Calculated properties

Formula  Space group  Functional  Remark  Result
orthorhombic NaNH₂  -  DFT-r2SCAN  In frozen waves, with the same functional and other k-points, the mode nearest to the one at 20 cm⁻¹ lies at 4, so that frequency is doubtful  percentage change in lattice constant a for a volume change of 1% 0.62; relative change in lattice constant b (%) for a volume expansion of 1% -0.12; percent c-axis strain at 1% volumetric strain 0.51
tetragonal ZnNi₂O₄  I4₁/a  r2SCAN+U  -  percentage change in lattice constant a for a volume change of 1% 0.35; percent c-axis strain at 1% volumetric strain 0.30
SrGe2O5  Cmce  DFT-r2SCAN  -  percentage change in lattice constant a for a volume change of 1% 0.20; relative change in lattice constant b (%) for a volume expansion of 1% 0.26; percent c-axis strain at 1% volumetric strain 0.54
AlWO4  C2/m  r2SCAN+U  -  percentage change in lattice constant a for a volume change of 1% 0.37; relative change in lattice constant b (%) for a volume expansion of 1% 0.27; percent c-axis strain at 1% volumetric strain 0.36
monoclinic BaCu(SeO₃)₂  C2/c  DFT-r2SCAN  -  percentage change in lattice constant a for a volume change of 1% 0.68; relative change in lattice constant b (%) for a volume expansion of 1% 0.22; percent c-axis strain at 1% volumetric strain 0.09
monoclinic Ba₂Ho(BO₃)₂Cl  P2₁/m  DFT-r2SCAN  -  percentage change in lattice constant a for a volume change of 1% 0.19; relative change in lattice constant b (%) for a volume expansion of 1% 0.19; percent c-axis strain at 1% volumetric strain 0.58
1T-TiTe₂  P-3m1  r2SCAN+rVV10  -  percentage change in lattice constant a for a volume change of 1% 0.17; percent c-axis strain at 1% volumetric strain 0.65
BiScS2  R-3m  DFT-r2SCAN  -  percentage change in lattice constant a for a volume change of 1% 0.42; percent c-axis strain at 1% volumetric strain 0.17
hexagonal Hf₂CP  P6₃/mmc  DFT-r2SCAN  -  percentage change in lattice constant a for a volume change of 1% 0.37; percent c-axis strain at 1% volumetric strain 0.26
tetragonal HfAu₂  I4/mmm  DFT-r2SCAN  -  percentage change in lattice constant a for a volume change of 1% 0.39; percent c-axis strain at 1% volumetric strain 0.22
ε-Cu₃Sn  Pmmn  DFT-r2SCAN  -  percentage change in lattice constant a for a volume change of 1% 0.21; relative change in lattice constant b (%) for a volume expansion of 1% 0.35; percent c-axis strain at 1% volumetric strain 0.44
SrNi2Ge2  I4/mmm  DFT-r2SCAN  -  percentage change in lattice constant a for a volume change of 1% 0.23; percent c-axis strain at 1% volumetric strain 0.54